DFT (r2SCAN) gives SnSi2O6 (C2/c, No. 15) a mean on-site interatomic force constant (IFC) for Sn of 454 N/m, a mean on-site interatomic force constant (IFC) for Si of 743 N/m and a mean on-site interatomic force constant (IFC) for O of 353 N/m.

DFT (r2SCAN) predicts that MgB2C2 (Pnnm, No. 58) has a mean on-site interatomic force constant (IFC) for Mg of 142 N/m, a mean on-site interatomic force constant (IFC) for B of 440 N/m and a mean on-site interatomic force constant (IFC) for C of 450 N/m.

DFT (r2SCAN) predicts that ZrBaNaF7 (Pnma, No. 62) has a mean on-site interatomic force constant (IFC) for Na of 43 N/m, a mean on-site interatomic force constant (IFC) for Ba of 95 N/m, a mean on-site interatomic force constant (IFC) for Zr of 495 N/m and a mean on-site interatomic force constant (IFC) for F of 110 N/m.

r2SCAN+U predicts that YCrB2O6 (R-3, No. 148) has a mean on-site interatomic force constant (IFC) for Y of 198 N/m, a mean on-site interatomic force constant (IFC) for Cr of 372 N/m, a mean on-site interatomic force constant (IFC) for B of 616 N/m and a mean on-site interatomic force constant (IFC) for O of 339 N/m.

DFT (r2SCAN) predicts that BiYBa2O6 (R-3, No. 148) has a mean on-site interatomic force constant (IFC) for Ba of 86 N/m, a mean on-site interatomic force constant (IFC) for Y of 251 N/m, a mean on-site interatomic force constant (IFC) for Bi of 490 N/m and a mean on-site interatomic force constant (IFC) for O of 145 N/m.

DFT (r2SCAN) gives CaSbAsO6 (P-31c) a mean on-site interatomic force constant (IFC) for Ca of 111 N/m, a mean on-site interatomic force constant (IFC) for Sb of 633 N/m, a mean on-site interatomic force constant (IFC) for As of 568 N/m and a mean on-site interatomic force constant (IFC) for O of 258 N/m.

DFT (r2SCAN) predicts that copper diphosphide (P21/c, No. 14) has a mean on-site interatomic force constant (IFC) for Cu of 88 N/m and a mean on-site interatomic force constant (IFC) for P of 216 N/m.

r2SCAN+rVV10 gives cubic cadmium telluride a mean on-site interatomic force constant (IFC) for Cd of 76 N/m and a mean on-site interatomic force constant (IFC) for Te of 105 N/m.

DFT (r2SCAN) predicts that cesium hexafluorotitanate (P-3m1, No. 164) has a mean on-site interatomic force constant (IFC) for Cs of 36 N/m, a mean on-site interatomic force constant (IFC) for Ti of 492 N/m and a mean on-site interatomic force constant (IFC) for F of 114 N/m.

DFT (r2SCAN) gives AlGaCa2O5 (Ima2, No. 46) a mean on-site interatomic force constant (IFC) for Ca of 156 N/m, a mean on-site interatomic force constant (IFC) for Ga of 373 N/m, a mean on-site interatomic force constant (IFC) for Al of 289 N/m and a mean on-site interatomic force constant (IFC) for O of 215 N/m.

DFT (r2SCAN) predicts that Li4O3H3Br (P21/m, No. 11) has a mean on-site interatomic force constant (IFC) for Li of 81 N/m, a mean on-site interatomic force constant (IFC) for O of 366 N/m, a mean on-site interatomic force constant (IFC) for H of 282 N/m and a mean on-site interatomic force constant (IFC) for Br of 40 N/m.

r2SCAN+rVV10 gives ordered Mg0.25Zn0.75Te (I-42m, No. 121) a mean on-site interatomic force constant (IFC) for Mg of 88 N/m, a mean on-site interatomic force constant (IFC) for Zn of 84 N/m and a mean on-site interatomic force constant (IFC) for Te of 117 N/m.